First-principles data

Q: What does PBEsol+D3 give for a (11-20) slab of Cd<sub>2</sub>MgS<sub>2</sub>Se [P3m1, No. 156] (slab thickness = 4.2 Å)?
A: The electron affinity χ is 3.49 eV.

Task: estimate the r2SCAN+D3(BJ) result for an isolated sheet of B<sub>4</sub>N<sub>3</sub>P [R-3m, No. 166] (2-layer slab).
Answer: electron affinity χ 2.92 eV

Q: What does PBE+D3(BJ) give for an isolated sheet of silver(I) nitrite (AgNO<sub>2</sub>) [Imm2, No. 44] (2-layer slab)?
A: The electron affinity χ is 5.33 eV.

Task: estimate the r2SCAN meta-GGA result for the (100) surface of In2AlAs3 [I-4m2] (10.5 Å film).
Answer: electron affinity χ 4.11 eV

Task: estimate the GGA-PBEsol result for the (010) AlGa₂InS₆ surface [Cm] (d_slab = 5.5 Å).
Answer: electron affinity χ 4.35 eV

Task: estimate the GGA-PBE result for the (001) surface of Cd2P3I [C2/c] (11.1 Å film).
Answer: electron affinity χ 4.83 eV

Task: estimate the GGA-PBEsol result for a (11-20) slab of bismuth antimonide (BiSb) [R3m, No. 160] (slab thickness = 6.6 Å).
Answer: electron affinity χ 4.15 eV

Q: What does DFT-LDA give for an isolated sheet of Ga<sub>3</sub>Se<sub>2</sub>S [Cm, No. 8] (1 monolayer)?
A: The electron affinity χ is 3.92 eV.

Task: estimate the GGA-PBEsol result for an isolated sheet of B<sub>6</sub>C<sub>3</sub>SeS<sub>2</sub> (remark: doubtful).
Answer: electron affinity χ 3.69 eV

Q: What does GGA-PBE give for a (010) slab of monoclinic zirconium(IV) oxide [P2<sub>1</sub>/c, No. 14] (slab thickness = 10.5 Å)?
A: The electron affinity χ is 1.68 eV.
Experimentally, ZrO2 (phase not stated) has an electron affinity of 2.5 eV.

Task: estimate the GGA-PBE result for a (11-20) slab of HgCdSSe [P3m1, No. 156] (slab thickness = 6.5 Å).
Answer: electron affinity χ 4.36 eV

Task: estimate the GGA-PBEsol result for a (110) slab of B1 caesium chloride (slab thickness = 7.3 Å).
Answer: electron affinity χ 1.35 eV

Task: estimate the PBE+D3(BJ) result for a (11-20) slab of MgHgSeTe [R3m, No. 160] (slab thickness = 6.7 Å).
Answer: electron affinity χ 3.56 eV

Q: What does GGA-PBEsol give for a (11-20) slab of lithium silver chloride (LiAgCl<sub>2</sub>) [R-3m, No. 166] (slab thickness = 5.6 Å)?
A: The electron affinity χ is 3.11 eV.

Task: estimate the GGA-PBE result for an isolated sheet of Bi<sub>4</sub>Ca<sub>3</sub>BaS<sub>8</sub>F<sub>4</sub> (remark: doubtful).
Answer: electron affinity χ 4.48 eV

Task: estimate the GGA-PBE result for a (010) slab of GeSnO<sub>4</sub> [Cmmm, No. 65] (slab thickness = 13.3 Å).
Answer: electron affinity χ 6.60 eV

Task: estimate the r2SCAN meta-GGA result for a (11-20) slab of SnSiGe<sub>2</sub> [R3m, No. 160] (H-passivated thin film, t = 6.2 Å).
Answer: electron affinity χ 3.24 eV

Task: estimate the GGA-PBEsol result for an isolated sheet of SnGeS<sub>3</sub> [P2<sub>1</sub>/c, No. 14] (2-layer slab).
Answer: electron affinity χ 3.97 eV

Q: What does GGA-PBE give for the (010) surface of Al6As2PSb3 [Cm] (12.5 Å film)?
A: The electron affinity χ is 4.31 eV.

Task: estimate the r2SCAN meta-GGA result for a (001) slab of nickelous oxide (NiO) [Fm-3m, No. 225] (slab thickness = 4.1 Å) (remark: not the ground state).
Answer: electron affinity χ 3.57 eV
In experiments on NiO (Fm-3m), the electron affinity is 1.8 eV.

Task: estimate the DFT-LDA result for an atomically thin sheet of NbSeSBr₂ [C2/m, No. 12] (2-layer stack).
Answer: electron affinity χ 4.65 eV

Task: estimate the optB88-vdW result for a (100) slab of silver copper oxide (AgCuO) [P4<sub>3</sub>22, No. 95] (slab thickness = 4.4 Å).
Answer: electron affinity χ 5.15 eV

Task: estimate the GGA-PBE result for a (11-20)-cut slab of thallium bismuth ditelluride (TlBiTe<sub>2</sub>) (~11 Å thick, outermost Bi replaced by Lu).
Answer: electron affinity χ 3.86 eV

Q: What does SCAN give for a (110) slab of chalcopyrite-type zinc tin antimonide (slab thickness = 8.8 Å)?
A: The electron affinity χ is 4.52 eV.

Task: estimate the r2SCAN+rVV10 result for a (0001) slab of ilmenite-type lithium metaniobate (slab thickness = 18.9 Å).
Answer: electron affinity χ 2.57 eV
Experimentally, LiNbO3 (R3c) has an electron affinity of 1.5 eV.

Task: estimate the GGA-PBEsol result for an isolated sheet of CdPO<sub>3</sub>.
Answer: electron affinity χ 6.03 eV

Task: estimate the PW91 result for an isolated sheet of hafnium zirconium sulfide (Hf<sub>2</sub>ZrS<sub>6</sub>).
Answer: electron affinity χ 5.23 eV

Q: What does HSE06@PBE give for a (11-20) slab of magnesium mercury selenide (MgHgSe<sub>2</sub>) [R3m, No. 160] (slab thickness = 10.7 Å)?
A: The electron affinity χ is 4.30 eV.

Task: estimate the HSE06@PBE result for Sb substituting for S (3-fold site) in a sheet of Bi2S3 (1 in 18) (remark: doubtful).
Answer: electron affinity χ 4.77 eV

Q: What does r2SCAN+D3(BJ) give for a sheet of GaS [R-3m] (1 layer)?
A: The electron affinity χ is 3.61 eV.

Q: What does GGA-PBEsol give for a (110) slab of Li<sub>2</sub>ClF [P4/mmm, No. 123] (slab thickness = 7.2 Å) (remark: doubtful: the cells may differ in a second way, such as a distortion that only some of them made, so their differences needn't come from the stated change)?
A: The electron affinity χ is 1.27 eV.

Q: What does SCAN give for an isolated sheet of diarsenic triselenide (As<sub>2</sub>Se<sub>3</sub>) [C2/m, No. 12] (3-layer slab)?
A: The electron affinity χ is 4.51 eV.